First-principles data

At the DFT (r2SCAN) level, missing O atom near the interface of amorphous HfO2 with amorphous In2O3 (site with 1 Hf and 2 In neighbors in amorphous In2O3, 0.5 Å away from interface 2, electron chemical potential at the a-In2O3 VBM, with respect to O2 molecules) (remark: one site in one model; not checked against measurements) shows a formation energy (charge +1) of 2.16 eV and a formation energy (charge 0) of 3.83 eV.

At the DFT (r2SCAN) level, one H sitting in an O vacancy of amorphous In-Zn oxide having In:Zn = 1:3 (charge +1, with H bonded to Zn at 1.84 Å, In at 1.87 Å, Zn at 2.20 Å, and 2.56 Å from the nearest O) (remark: a learned potential made the glass; this method's wavenumbers just missed their lab check) shows a highest harmonic wavenumber of H of 1375 cm-1 and a Bader charge of H of -0.44 e.

According to r2SCAN-D4//ωB97X-D3(BJ), the gas-phase adduct of TiBr4 with SiH3N(CH3)2 preceding ligand exchange to Ti(N(CH3)2)Br3 and SiH3Br (calculated as a singlet) (remark: not checked against measurements) has an enthalpy at 298 K relative to the separated reactants of -25.5 kJ/mol.

According to hybrid DFT (HSE06), LuAu3 (space group Pmmn) (r2SCAN structure, axes a < c < b) has a product ρλ of resistivity and mean free path (constant mean free path, along a) of 13.0 ×10⁻¹⁶ Ω m², a product ρλ of resistivity and mean free path (constant mean free path, along b) of 11.9 ×10⁻¹⁶ Ω m², a product ρλ of resistivity and mean free path (constant mean free path, along c) of 18.7 ×10⁻¹⁶ Ω m² and a product ρλ of resistivity and mean free path (constant mean free path, from the conductivity's mean over directions) of 14.0 ×10⁻¹⁶ Ω m².

According to DFT (PBEsol), the band of the bend of OH bonded to Hf (2 modes per cell) at the reacting site after the step Hf-O-H* + SiH3(NiPr2) → Hf-O-SiH3* + HNiPr2 (earlier: HfCl4 binds at O-H and loses Cl as HCl, then H2O replaces the grafted group's Cl with OH, releasing HCl (three times)) on α-cristobalite SiO2(101) with 4.9 single silanols per nm² (1.6 nm² cell) (remark: not checked against measurements; the product may have lower forms; less sure, as it couples to atoms that were held; rough, from few k-points) has an infrared intensity (per cell, summed over both in-plane directions) of 610 km/mol.

According to optB86b-vdW on r2SCAN geometries, a Co interstitial in Zr (space group No. 194) (remark: not checked against measurements) has a solution energy (against bulk Co) of 0.59 eV.

According to r2SCAN-D4//ωB97X-D3(BJ), the gas-phase dissociation SiF3Cl → SiF3 + Cl (remark: not checked against measurements) has a bond dissociation energy at 0 K of 4.93 eV.

At the HSE06-D3(BJ)//r2SCAN+rVV10 with a ωB97M-V cluster correction level, the etch step (*N)2(*NH)Si(OH) + HCl(g) → (*N)2(*NH)SiCl + H2O(g) (HCl replacing OH) on β-Si3N4(0001) slab capped with 6.0 OH/nm² and 6.0 NH/nm² (simulation cell of 1.50 nm²) (remark: not checked against measurements; the surface is metastable, as it has a lower form) shows an adsorption energy before reaction (negative if bound) of -0.30 eV, a reaction energy (from the separated reactants to the separated products) of 0.28 eV, a reaction energy (from the separated reactants to the adsorbed products, before desorption) of -0.14 eV and a desorption energy of the gaseous product of 0.42 eV.

At the r2SCAN+rVV10 level, an isolated slab with 16 metal-atom layers built from bulk P21/c Hf0.5Zr0.5O2 in the (011) orientation (Hf planes alternating with Zr planes, no capping or adsorbates) (remark: not checked against measurements) shows a mean bond length in cation layer 7 (counted from the face with the higher vacuum level) of 2.134 Å, a mean bond length in cation layer 8 (counted from the face with the higher vacuum level) of 2.134 Å, a mean bond length in cation layer 9 (counted from the face with the higher vacuum level) of 2.134 Å, a mean bond length in cation layer 10 (counted from the face with the higher vacuum level) of 2.134 Å, a mean bond length in cation layer 11 (counted from the face with the higher vacuum level) of 2.134 Å and a mean bond length in cation layer 12 (counted from the face with the higher vacuum level) of 2.134 Å.

At the DFT (r2SCAN) level, an O atom (bonded to 1 Ga and 2 Zn; 2.81 Å from the defect) at interstitial H (charge -1; as H on metal; nearest metals Zn at 1.7 Å, In at 1.9 Å, Zn at 3.2 Å, Ga at 3.3 Å and Ga at 3.3 Å) in amorphous phase of In-Ga-Zn-O with 1:1:2 cation stoichiometry (remark: such values missed their lab check; a learned potential made the glass; usually not the lowest form at this charge) shows a quadrupole coupling C_Q of ¹⁷O of 3.86 MHz and a field-gradient asymmetry η of 0.62.

At the ωB97M-V//ωB97X-D3(BJ) level, gaseous Mo(MeCp)(NO) (name: (methylcyclopentadienyl)(nitrosyl)molybdenum) (remark: a ground state's spin is unsure) shows a ground-state spin multiplicity of 3.

At the RPBE on rescaled rev-vdW-DF2 geometries level, one Ti atom filling a single Co vacancy 0.2 Å beneath the Al/Co-terminated (110) facet of CoAl (remark: the same calculation in rev-vdW-DF2 missed its lab check on pure metals) shows a substitution energy (Ti taken from solid Ti, Co returned to ferromagnetic solid Co) of 0.52 eV and a segregation energy (from the like site 4.1 Å deep, negative if this site is favored) of -1.02 eV.